Computed values

Q: What does r2SCAN+SOC + Boltzmann transport with a constant relaxation time give for EuGe2-type strontium digermanide (structure optimized with r2SCAN) (remark: the same calculation in r2SCAN missed its lab check on Hall coefficients for a constant mean free path; the mean Hall coefficient's sign depends on the scattering that is assumed; so anisotropic that a polycrystal's value can lie far from the mean)?
A: The ordinary weak-field Hall coefficient at 295 K (negative if electron-like) (field along a) is 94.0 ×10⁻¹⁰ m³/C, the ordinary weak-field Hall coefficient at 295 K (negative if electron-like) (field along c) is 46.7 ×10⁻¹⁰ m³/C and the ordinary weak-field Hall coefficient at 295 K (negative if electron-like) (averaged over directions) is 78.2 ×10⁻¹⁰ m³/C.

Q: What does HSE06 on r2SCAN geometries give for an In atom (bonded to 5 O; 3.69 Å from the defect) at an O vacancy (charge +2; the missing O was bonded to 1 In, 1 Ga and 2 Zn; nearest metals Ga at 1.9 Å, In at 2.1 Å, Zn at 2.5 Å, Zn at 2.5 Å and In at 3.7 Å) in amorphous InGaZnO₄ cooled from the melt at 3 K/ps (remark: such values missed their lab check, which had only other elements; a learned potential made the glass)?
A: The quadrupole coupling C_Q of ¹¹⁵In is 335 MHz.

Task: estimate the BEEF-vdW on rev-vdW-DF2 geometries result for an ordered monolayer of the amine C10H6F17N (R-NH2 → RNH2*, R = 1H,1H,2H,2H-perfluorodecyl) on adsorbate-free monoclinic WO₃(001) surface (coverage 3.69 molecules nm⁻², 2 per surface cell) (remark: not checked against measurements).
Answer: reaction energy per molecule (from the uncoated surface and the gas, negative if favourable) -1.97 eV

Task: estimate the rev-vdW-DF2 result for H in a subsurface interstitial site of stepped Mo(321) (H in its lowest-energy position at depths up to 2.15 Å, 1.8 atoms nm⁻²).
Answer: vibrational frequency of H in the fixed host (lowest of three modes) 1009 cm⁻¹, vibrational frequency of H in the fixed host (middle of three modes) 1370 cm⁻¹ and vibrational frequency of H in the fixed host (highest of three modes) 1494 cm⁻¹

Task: estimate the HSE06 (relaxed in HSE06) result for an interstitial O₂ molecule in amorphous In-Ga-Zn oxide (In:Ga:Zn = 5:1:3) (site by a void, relaxed structure for q = 0: triplet O₂, zero metal coordination on each O) (remark: a learned potential made the glass; not checked against measurements, and a related check on crystals missed; one site in one model).
Answer: transition level below conduction band (0/-1) 0.44 eV

Q: What does r2SCAN+rVV10 give for a Cl atom (bonded to Si; Cl-Si 2.11 Å) of intact adsorbed SiCl4 on bare monoclinic HfO2(-111) (coverage 0.76 per nm²) (remark: at best metastable, as a reacted form is lower)?
A: The height above the adsorbate-free surface's top heavy atom is 2.0 Å.

Q: What does ωB97M-V//ωB97X-D3(BJ) give for the gas-phase dissociative ionization e⁻ + Te(NMe2)(OH) → Te(NMe2) + OH⁺ + 2 e⁻ (remark: not checked against measurements)?
A: The thermochemical threshold energy at 0 K is 15.69 eV.

Task: estimate the HISS result for substitutional N on the O site in amorphous In-Ga-O (In:Ga = 2:1) (Fermi level at E_c, μ referenced to ½E[N₂] and ½E[O₂]) (remark: a learned potential made the glass; not checked against measurements, and a related check on crystals missed; a single hole may be bound too weakly).
Answer: standard deviation over sites of the formation energy (charge 0) 0.19 eV